Calculations on Zn substituting for Pt (site 1 of 4) in CoPt4Ni3Si8 (space group Pm) (1 in 8) with r2SCAN+rVV10 (remark: doubtful: it includes the strain energy of another functional's geometry) yield a substitution energy of 2.4 eV.

Calculations on Ti substituting for Sc in ScHf2Pt2 (space group P4/mbm) (1 in 6) with LDA (remark: doubtful: it includes the strain energy of another functional's geometry) yield a substitution energy of 0.5 eV.

Calculations on Ti substituting for Bi in LaBiAl2O6 (space group R3) (1 in 4) with r2SCAN+rVV10 (remark: doubtful: the run may have ended in a false, metastable or unconverged electronic or spin state) yield a substitution energy of -2.6 eV.

Calculations on a C-for-N substitution in NTiZr (space group Pmmn, #59) (1 in 8) with SevenNet-l3i5 (machine-learned potential) yield a substitution energy of 1.9 eV.

With GAM, we obtain for a Rh-for-Al substitution (site 2 of 2) in D022 Al3Nb (space group I4/mmm, #139) (1 in 27) (remark: doubtful: it includes the strain energy of another functional's geometry) a substitution energy of 0.2 eV.

With PET-OMat-S+D3(BJ) (machine-learned potential), we obtain for an In-for-Ga substitution (site 3 of 4) in ordered GaP0.125As0.875 (space group P2, #3) (1 in 16) a substitution energy of 0.4 eV.

Calculations on a Sb-for-Te substitution (site 2 of 2) in Pt3Se4Te2 (space group R3, #146) (1 in 8) with rev-vdW-DF2 yield a substitution energy of -0.1 eV.

With rVV10, we obtain for Au substituting for S (site 1 of 3) in HfS3 (space group P21/m) (1 in 24) a substitution energy of 1.3 eV.

Calculations on an In-for-Sn substitution (site 3 of 3) in ordered SnSSe0.75Te0.25 (space group Cm, #8) (1 in 8) with PET-OMat-S+D3(BJ) (machine-learned potential) yield a substitution energy of 0.2 eV.

Calculations on a Sn-for-In substitution (site 2 of 2) in In2N7Sc2Y3 (space group Imm2, #44) (1 in 4) with PET-MAD-S 1.6+D3(BJ) (machine-learned potential) yield a substitution energy of 0.2 eV.

Calculations on Hf substituting for Nb in Nb2Ge (space group I4/mcm) (1 in 16) with HSE06 yield a substitution energy of -0.4 eV.

Calculations on a Mn-for-Cu substitution in CuP2Zr (space group P4/nmm, #129) (1 in 8) with PBEsol yield a substitution energy of -0.1 eV.